Computed values

## Pca2_1 HfO2 (101) slab in vacuum (8 cation layers), polar c axis, 1 O replaced with F (2 F per O) on each face of a 36 Å² surface cell
r2SCAN+rVV10 results
remark: not checked against measurements; includes the effect of the field from its faces' net charge; it may have no barrier to the lower form; only metastable
energy above the lowest structure found for this film: 64 meV per cation